First-principles data

Q: What does DFT-HSE06 give for the (100) surface of Co2Ge3O8 (C2/m) (9.5 Å film)?
A: The average nearest-neighbor distance is 1.876 Å, the geometric slab thickness excluding atomic radii is 7.955 Å and the minimum interatomic distance is 1.847 Å.

Q: What does DFT-PBEsol give for Bi4 Cd3 Cu4 Sn1 (No. 215)?
A: The cell volume per atom is 22.5 Å³ per atom.

Q: What does PET-MAD-S 1.6+D3(BJ) (machine-learned potential) give for the (010) surface plane of Au1 I3 Na1 (No. 12) (8.1 Å film)?
A: The surface formation energy is 0.19 J/m^2.

Task: estimate the DFT-PBEsol result for the (010) surface plane of Mo1 Ta3 (No. 11) (6.9 Å film).
Answer: surface formation energy 2.82 J/m^2

Task: estimate the DFT-PBEsol result for the (110) surface plane of Al1 Cu1 Hf1 Rh1 (No. 216) (4.4 Å film).
Answer: electron work function 4.06 eV

Q: What does DFT-PBEsol give for a Se-for-As substitution (SeAs) in Al3 As1 B1 P3 (No. 25) (1 in 4) (remark: doubtful)?
A: The total magnetic moment per cell is 0.333 μB and the highest spin magnetic moment among all atomic sites is 0.008 μB.

Task: estimate the DFT-PBEsol result for Ca2Mg2Cu (R-3m).
Answer: bulk elastic modulus 33 GPa

Task: estimate the r²SCAN+D3(BJ) result for ordered WS0.5Te1.5 (No. 6).
Answer: cell volume per atom 24.7 Å³ per atom

Task: estimate the DFT-PBEsol result for Al1 N2 Zr3 (No. 194).
Answer: DOS near E_F (about ±0.4 eV) 0.454 states/eV per atom

Task: estimate the DFT-r2SCAN result for the (010) surface plane of B1 Ga4 N1 P4 (No. 8) (5.4 Å film).
Answer: conduction band minimum below the vacuum level 4.92 eV

Task: estimate the DFT-r2SCAN result for a Cu-for-Cr substitution (CuCr) in Ba1 Cr1 S2 (No. 129) (1 in 8).
Answer: total magnetic moment per cell 3.047 μB and highest spin magnetic moment among all atomic sites 3.389 μB

Task: estimate the DFT-r2SCAN result for Co5 Cr1 (No. 12) (remark: doubtful; without LO-TO splitting).
Answer: highest phonon wavenumber at q = 0 (without LO–TO splitting) 294 cm-1

Q: What does HSEsol give for the (110) surface plane of Ag1 Ba1 Bi1 Sr1 (No. 216) (11.5 Å film)?
A: The computed band gap E_g is 0.32 eV.

Task: estimate the DFT-r2SCAN result for Al1 Ta6 W5 (No. 12).
Answer: DOS near E_F (about ±0.4 eV) 0.654 states/eV per atom

Task: estimate the DFT-PBEsol result for the (0001) surface of Ta3S4 (P63/m) (6.6 Å film).
Answer: DOS near E_F (about ±0.2 eV) 0.463 states/eV per atom

Q: What does HSE06+D3(BJ) give for a neutral vacancy on the Se sublattice (VSe) (site 1 of 6) in Hf1 S1 Se3 Sn1 (No. 156) (36-atom cell, from the pure elements) (remark: doubtful: it includes the strain energy of another functional's geometry)?
A: The formation enthalpy is 1.71 eV.

Q: What does DFT-r2SCAN give for a Sb-for-Si substitution (SbSi) in Ba2 Ga3 Si1 (No. 187) (1 in 4)?
A: The DOS near E_F (about ±0.4 eV) is 0.453 states/eV per atom.

Task: estimate the DFT-HSE06 result for a (110) film of HfPdCu (about 7 Å thick, with Mn for the outermost Cu).
Answer: electron work function 4.47 eV

Task: estimate the DFT-r2SCAN result for a neutral Li interstitial in Ga3B2As5 (Imm2) (70-atom cell).
Answer: computed max. energy gap near E_F 0.861 eV and computed energy of the lowest unoccupied state relative to the highest occupied state 0.000 eV

Task: estimate the DFT-PBEsol result for a neutral Si vacancy (site 2 of 2) in MgBeSi2As4 (I-4) (64-atom cell, from the pure elements) (remark: doubtful).
Answer: formation enthalpy 3.57 eV

Q: What does DFT-HSE06 give for the (11-20) surface plane of Bi1 S1 Sc2 (No. 166) (5.7 Å film)?
A: The computed band gap E_g is 0.00 eV.

Task: estimate the optB88-vdW result for the (110) surface of ScHfZn2 (P4/mmm) (6.9 Å film).
Answer: electron work function 3.44 eV

Task: estimate the DFT (LDA) result for the (110) surface of HfSnS3Se (Imm2) (15.6 Å film).
Answer: computed band gap E_g 0.58 eV

Q: What does AM05 give for neutral H at an interstitial site (H_{i}) in Cu1 Mg14 Nb1 (No. 187) (48-atom cell, from the pure elements) (remark: doubtful: it includes the strain energy of another functional's geometry)?
A: The formation enthalpy is -0.28 eV.

Task: estimate the HSE12s result for the (101) surface plane of As2 Sb1 Sn4 (No. 121) (10.5 Å film) (remark: doubtful: it includes the strain energy of another functional's geometry).
Answer: surface formation energy 0.45 J/m^2

Q: What does MACE-MPA-0 (machine-learned potential) give for neutral antisite Cu on the Au sublattice (CuAu) in As2 Au1 Cs4 Cu1 (No. 12) (32-atom cell, from the pure elements)?
A: The formation enthalpy is 0.77 eV.

Task: estimate the DFT-r2SCAN result for the (110) surface plane of L21 TiNi2Ga (6.2 Å film).
Answer: average nearest-neighbor distance 2.451 Å, geometric slab thickness excluding atomic radii 4.190 Å and minimum interatomic distance 2.407 Å

Q: What does DFT-r2SCAN give for Cd5 Pb1 Se2 Sn4 Te8 (No. 38)?
A: The cell volume per atom is 29.6 Å³ per atom.

Task: estimate the DFT-HSE06 result for neutral antisite Zr on the Os sublattice (ZrOs) in As1 Os1 Zr1 (No. 157) (27-atom cell, from the pure elements) (remark: doubtful: it includes the strain energy of another functional's geometry).
Answer: formation enthalpy 0.04 eV

Task: estimate the DFT-HSE06 result for the (100) surface plane of ordered SnSi1.5Ge1.5C (No. 119) (3.7 Å film) (remark: doubtful).
Answer: DOS near E_F (about ±0.2 eV) 0.214 states/eV per atom

Task: estimate the DFT-HSE06 result for the (110) surface plane of B1 In1 N2 (No. 122) (7.9 Å film).
Answer: computed direct gap E_g,dir 2.109 eV

Task: estimate the rev-vdW-DF2 result for the (101) surface plane of As5 Cu6 Sr2 (No. 139) (4.1 Å film).
Answer: electron work function 3.91 eV